| Crystal | Space group | System | Theory | Result |
|---|---|---|---|---|
| (NH4)3P3O6N3H3·H2O | No. 4 | - | r2SCAN+rVV10 | per-atom electron population of the occupied P(3p) states 1.3; occupied P 3p band centre relative to the VBM -5.53 eV; per-atom electron population of the occupied O(2p) states 5.0; occupied O 2p band centre relative to the VBM -2.60 eV; per-atom electron population of the occupied N(2p) states 4.4; occupied N 2p band centre relative to the VBM -5.64 eV |
| Yb4Rh7Sb6 | No. 229 | - | DFT (r2SCAN) | intensity reflection coefficient at 450 nm 48 %; intensity reflection coefficient at 550 nm 53 %; intensity reflection coefficient at 633 nm 53 %; intensity reflection coefficient at 650 nm 53 % |
| LaNi3PdGa | No. 10 | - | DFT (r2SCAN) | second-order elastic constant C44 51.5 GPa; second-order elastic constant C55 50.0 GPa; second-order elastic constant C66 65.8 GPa; second-order elastic constant C15 -3.6 GPa; second-order elastic constant C25 -1.2 GPa; second-order elastic constant C35 4.0 GPa |
| Ti3Mo2Pt | No. 65 | - | DFT (r2SCAN) | plasma energy 4.28 eV; RMS Fermi velocity 3.91 ×10⁵ m/s; bulk resistivity × electron mean free path 11.2 ×10⁻¹⁶ Ω m²; lowest free-carrier plasma energy 3.84 eV; maximum Drude plasma frequency 4.68 eV; product of bulk resistivity and mean free path (ρ0λ) along the optimal axis 10.3 ×10⁻¹⁶ Ω m² |
| Na3IBr2 | Immm | - | hybrid DFT (HSE06) | theoretical band gap 4.8 eV |
| LaYMgGa | F-43m | - | DFT (r2SCAN) | plasma energy 2.75 eV; RMS Fermi velocity 3.41 ×10⁵ m/s; bulk resistivity × electron mean free path 24.1 ×10⁻¹⁶ Ω m² |
| Bi3Mn2O7 | No. 4 | - | r2SCAN+U | dNN(Mn–O) 1.92 Å; dNN(Bi–O) 2.10 Å |
| BaY2Se3 | No. 164 | - | r2SCAN+rVV10 | bulk modulus B0 68 GPa |
| Sr4Fe3RuO12 | No. 123 | - | DFT (r2SCAN) | site-averaged Ru spin moment (incl. induced contributions) 2.58 μB |
| Zn4In | No. 63 | - | DFT (r2SCAN) | plasma energy 8.74 eV; RMS Fermi velocity 12.6 ×10⁵ m/s; bulk resistivity × electron mean free path 8.59 ×10⁻¹⁶ Ω m²; lowest free-carrier plasma energy 7.81 eV; maximum Drude plasma frequency 9.58 eV; product of bulk resistivity and mean free path (ρ0λ) along the optimal axis 7.58 ×10⁻¹⁶ Ω m² |
| Sc4Pd2PtAu | No. 166 | - | DFT (r2SCAN) | intensity reflection coefficient at 450 nm 19 %; intensity reflection coefficient at 550 nm 39 %; intensity reflection coefficient at 633 nm 60 %; intensity reflection coefficient at 650 nm 62 % |
| C6H5N3 | No. 11 | - | r2SCAN+rVV10 | per-atom electron population of the occupied C(2p) states 2.6; occupied C 2p band centre relative to the VBM -5.07 eV; per-atom electron population of the occupied H(1s) states 0.6; occupied H 1s band centre relative to the VBM -7.17 eV; per-atom electron population of the occupied N(2p) states 3.7; occupied N 2p band centre relative to the VBM -4.52 eV |
| LaOsSi | No. 129 | - | DFT (r2SCAN) | per-atom electron population of the occupied La(5d) states 2.2; centre of gravity of the occupied La 5d states with respect to the Fermi energy -2.07 eV; per-atom electron population of the occupied La(4f) states 0.2; centre of gravity of the occupied La 4f states with respect to the Fermi energy -1.82 eV; per-atom electron population of the occupied Os(5d) states 7.1; centre of gravity of the occupied Os 5d states with respect to the Fermi energy -2.66 eV |
| LiTmIn2Cl6 | No. 14 | - | r2SCAN+rVV10 | dNN(Li–Cl) 2.54 Å; dNN(Tm–Cl) 2.58 Å; dNN(In–Cl) 3.20 Å |
| NiNCl2 | C2/m | - | r2SCAN+U+rVV10 | saturation magnetization 0.26 T |
| Mn2Fe3Ti(PO4)6 | No. 1 | - | r2SCAN+U shifted to the HSE06 gap | long-wavelength index of refraction 1.95; optical dielectric constant 3.82; real part of the complex refractive index at 589 nm 2.10; long-wavelength Δn 0.223; birefringence at 589 nm 0.455; direct absorption edge (α = 1 μm⁻¹) 1.23 eV |
| Ag2TaV2S6 | P-1 | - | DFT (r2SCAN) | second-order elastic constant C44 10.9 GPa; second-order elastic constant C55 8.9 GPa; second-order elastic constant C66 43.8 GPa; second-order elastic constant C14 6.1 GPa; second-order elastic constant C15 -3.1 GPa; second-order elastic constant C16 7.3 GPa |
| Y3Pt5 | Cmcm | - | DFT (r2SCAN) | average volume per atom 20 A^3/atom |
| HfZrO4 | Cmmm | - | DFT (r2SCAN) | per-atom electron population of the occupied Hf(5d) states 1.6; occupied Hf 5d band centre relative to the VBM -3.29 eV; per-atom electron population of the occupied Zr(4d) states 1.7; occupied Zr 4d band centre relative to the VBM -3.29 eV; per-atom electron population of the occupied O(2p) states 4.9; occupied O 2p band centre relative to the VBM -2.28 eV |
| Co2SnAs | No. 14 | Sn-119 Mossbauer data | DFT (r2SCAN) | Sn isomer shift relative to CaSnO3 or SnO2 1.77 mm/s; ΔEQ(Sn) 0.95 mm/s; tin electric field gradient (Vzz) -10.5 ×10²¹ V/m²; Sn-site field-gradient asymmetry parameter 0.79 |
| Li2Mn(CO3)(PO4) | P21/m | - | r2SCAN+U | per-atom electron population of the occupied Mn(3d) states 4.9; occupied Mn 3d band centre relative to the VBM -3.80 eV; per-atom electron population of the occupied C(2p) states 1.4; occupied C 2p band centre relative to the VBM -6.48 eV; per-atom electron population of the occupied P(3p) states 1.0; occupied P 3p band centre relative to the VBM -6.14 eV |
| La2MnCo2 | No. 71 | - | DFT (r2SCAN) | La 5d PDOS at EF (states/eV/La atom) 0.74; La 4f PDOS at EF (states/eV/La atom) 0.079; Mn 3d PDOS at EF (states/eV/Mn atom) 0.38; Co 3d PDOS at EF (states/eV/Co atom) 0.68 |
| RbSO4F | No. 2 | - | DFT (r2SCAN) | electron effective mass for density of states calculations 12 m0; NC (300 K) 1.1e+21 per cm³; energy separation to the next conduction band 0.00 eV; hole mass 15 m0; hole DOS effective mass 17 m0; valence-band effective DOS at room temperature 1.7e+21 per cm³ |
| Hf2Ni3PdAl2 | No. 115 | - | DFT (r2SCAN) | average Bader volume of Hf 12.8 Å³; average Bader volume of Ni 16.7 Å³; average Bader volume of Pd 21.2 Å³; average Bader volume of Al 9.2 Å³ |
| Ta3IrN | No. 63 | - | DFT (r2SCAN) | second-order elastic constant C44 0.2 GPa; second-order elastic constant C55 112 GPa; second-order elastic constant C66 149 GPa |
| PdPtTeO6 | P-31c | - | DFT (r2SCAN) | m* of holes parallel to the (001) plane 3.9 m0; hole effective mass along the c axis 5.8 m0 |
| SnS2 | No. 122 | - | r2SCAN+rVV10 | electron effective mass for density of states calculations 0.33 m0; NC (300 K) 4.7e+18 per cm³; energy separation to the next conduction band 1.01 eV; hole mass 1.3 m0; hole DOS effective mass 1.6 m0; valence-band effective DOS at room temperature 5e+19 per cm³ |
| C15H16BrNO5 | No. 2 | - | r2SCAN+rVV10 | hole mass 16° off [1−10] 14 m0; hole mass 19° off [111] 47 m0 |
| C10H8CoN2O6V2 | No. 2 | - | r2SCAN+rVV10 | elastic shear modulus 11.4 GPa; Young's modulus 29.9 GPa; Poisson's ratio (μ) 0.31; density 2.16 g/cc; bulk modulus 20.3 GPa; universal anisotropy index (5G_V/GR + KV/KR − 6) 8.1 |
| MnPd2Cu | No. 225 | - | r2SCAN with spin–orbit coupling | manganese orbital moment m_orb for S ∥ a 0.007 μB; palladium orbital moment m_orb for S ∥ a 0.010 μB |
| CuMgP2O7 | No. 14 | - | r2SCAN+U | modulus of the magnesium nuclear quadrupole coupling e²Qq/h 6.12 MHz; highest nuclear quadrupole resonance frequency of magnesium 1.77 MHz |
| YWN3 | No. 6 | - | DFT (r2SCAN) | conduction-band effective mass at 6° from the normal to the (001) plane 2.1 m0; electron effective mass perpendicular to that direction 0.30 m0 |